At the r²SCAN with semicore states level, an In atom (bonded to 5 O at 2.02 to 2.24 Å) in reduced-density amorphous InGaZnO<sub>4</sub> (ρ = 5.24 g cm⁻³) (no defects, quench #3) (remark: such values missed their lab check, which had only other elements; a learned potential made the glass) shows a quadrupole coupling C_Q of ¹¹⁵In of -201 MHz.